Calculated properties

bare Mo(110), surface Mo atom (bonded to 10 Mo, and to B of the adsorbate; level with the adsorbate-free surface's top heavy atom) beside the adsorbed product of the step BH3 → BH2* + H*, coverage 0.89 per nm² by RPBE ΔSCF on r2SCAN+rVV10 geometries (remark: its lab check passed, but had no case like this; the product may have lower forms) => Mo 3d5/2 core-electron binding energy (CEBE) from E<sub>F</sub> on a scale anchored to one measured line 227.72 eV, Mo 3d5/2 CLS relative to the substrate component -0.18 eV